DFT results

compound  symmetry  case  method  result
cubic ScAgZnAl(110) slab  F-43m, no. 216  9.1 Å thick film  DFT (PBEsol)  vacuum work function 4.25 eV
triclinic HfNbTi2C4  P-1, no. 2  -  hybrid DFT (HSE06)  theoretical electronic band gap 0.00 eV